Calculated properties

1. rhombohedral magnesium carbodiimide (R-3m), under uniaxial strain of -2% in the [0001] direction: rev-vdW-DF2 harmonic mean of the directional hole effective masses 1.181 mₑ, elastic strain energy 4.973 meV/atom, applied uniaxial stress (σ > 0 for tension) -7.010 GPa
2. montroydite (mercury monoxide), under uniaxial strain of -2.4% in the [010] direction: r2SCAN+D3(BJ) harmonic mean of the directional hole effective masses 1.240 mₑ, 50th-percentile optical transition energy 5.688 eV, elastic strain energy 1.786 meV/atom, applied uniaxial stress (σ > 0 for tension) -1.268 GPa
3. ZnSnO3 (P4/mbm): DFT-LDA harmonic mean of the directional hole effective masses 1.446 mₑ
4. Cs2ZnSi (Cmcm), -1% biaxial strain in the (001) plane: DFT-LDA harmonic mean of the directional hole effective masses 0.632 mₑ
5. rhombohedral LuZn2SbO6 (R3): WC harmonic mean of the directional hole effective masses 2.472 mₑ
6. monoclinic NaZrPO5 (C2/c), biaxially strained by +3.6% in the (001) plane: r2SCAN meta-GGA (remark: doubtful) harmonic mean of the directional hole effective masses 0.885 mₑ
7. monoclinic YScSe2O6F2 (Pm), biaxially strained by +1.6% in the (010) plane: r2SCAN meta-GGA (remark: doubtful) harmonic mean of the directional hole effective masses 2.278 mₑ
8. triclinic C6H5FN2 (P-1), external pressure of 4.5 GPa: r2SCAN+D4 (remark: doubtful) harmonic mean of the directional hole effective masses 3.474 mₑ
9. K2CdCl4 (C2/m): r2SCAN meta-GGA (remark: doubtful) harmonic mean of the directional hole effective masses 1.407 mₑ
10. Ga5Al3Se5S3 (P3m1): r2SCAN+D3(BJ) harmonic mean of the directional hole effective masses 0.586 mₑ
11. monoclinic Sr2GeO2Te2 (C2/m), external pressure of 1.5 GPa: r2SCAN meta-GGA harmonic mean of the directional hole effective masses 0.368 mₑ
12. orthorhombic ordered GaOCl0.5Br0.5 (Pmm2): r2SCAN+D3(BJ) (remark: doubtful) harmonic mean of the directional hole effective masses 1.307 mₑ
13. C12H10Cl2ZnN2O4 (P-1): rVV10 (remark: doubtful) harmonic mean of the directional hole effective masses 1.547 mₑ
14. trigonal barium titanium selenide (P3m1), cell parameters taken from BaTiS3: r2SCAN meta-GGA harmonic mean of the directional hole effective masses 0.916 mₑ
15. trigonal ordered SrCd0.5Zn0.5OS (P3m1): LDA+U harmonic mean of the directional hole effective masses 0.571 mₑ
16. rhombohedral Li3CrO3H3 (R3): r2SCAN meta-GGA (remark: doubtful) harmonic mean of the directional hole effective masses 3.191 mₑ
17. AgGaS2 (R3m): r2SCAN meta-GGA harmonic mean of the directional hole effective masses 0.613 mₑ, 50th-percentile optical transition energy 5.190 eV
18. tetragonal Na2TlSbO4 (I-42m): BLYP harmonic mean of the directional hole effective masses 1.348 mₑ
19. orthorhombic SiI3F (Pnma), external pressure of 4.5 GPa: HSE06+D3(BJ) (remark: doubtful) harmonic mean of the directional hole effective masses 0.767 mₑ
20. rhombohedral Ge3Bi2Te6 (R-3m), strained +5.4% in shear between [1-100] and [0001]: rev-vdW-DF2 harmonic mean of the directional hole effective masses 0.111 mₑ, elastic strain energy 4.909 meV/atom, tangential stress 0.393 GPa
21. orthorhombic C5H6IN3O2 (P2_12_12_1), external pressure of 0.5 GPa: r2SCAN+D3(BJ) (remark: doubtful) harmonic mean of the directional hole effective masses 7.179 mₑ
22. trigonal CsAlAsH (P3m1): HSE06 hybrid DFT (remark: doubtful) harmonic mean of the directional hole effective masses 0.449 mₑ
23. monoclinic C2H8N4O3 (P2_1/c), external pressure of 2 GPa: rVV10 (remark: doubtful) harmonic mean of the directional hole effective masses 3.230 mₑ
24. triclinic ordered In0.5Ga0.5BN2 (P1): r2SCAN meta-GGA harmonic mean of the directional hole effective masses 0.518 mₑ